DFT results

Sn6SiO8 (F-43m) | PBEsol | shear modulus (Hill average): 21.28 GPa | Young's modulus (Hill average): 54.68 GPa | elastic constant C11: 61.51 GPa | elastic constant C12: 32.85 GPa
SrCaMo2O8 (I-4) | LDA | shear modulus (Hill average): 37.19 GPa | Young's modulus (Hill average): 98.04 GPa | highest zone-centre vibration of the computed cell: 895.1 cm⁻¹ | Poisson's ratio (Hill average): 0.318 | longitudinal speed of sound in a polycrystal: 5.419 km/s | transverse speed of sound in a polycrystal: 2.798 km/s
La3Al5SnO14 (P321) | MACE-MPA-0 (machine-learned potential) | shear modulus (Hill average): 44.78 GPa | Young's modulus (Hill average): 120.5 GPa | elastic constant C11: 172.6 GPa | elastic constant C12: 101.3 GPa | elastic constant C13: 96.22 GPa | elastic constant C33: 248.9 GPa
Cd2Hg3SeTe4 (C2) | PET-MAD-S 1.6 (machine-learned potential) | shear modulus (Hill average): 12.48 GPa | Young's modulus (Hill average): 33.92 GPa | highest zone-centre vibration of the computed cell: 169.3 cm⁻¹ | energy of mixing from Cd5SeTe4 and Hg5SeTe4 in the I-4 structure: -1.832 meV/atom | Poisson's ratio (Hill average): 0.358 | longitudinal speed of sound in a polycrystal: 2.865 km/s